Calculated properties

Zr2TiN (Immm) by DFT (r2SCAN) -> electrical resistivity at 300 K 35.2 μΩ-cm
Sc2SnSb (Cmcm) by DFT (r2SCAN) -> electrical resistivity at 300 K 38.0 μΩ-cm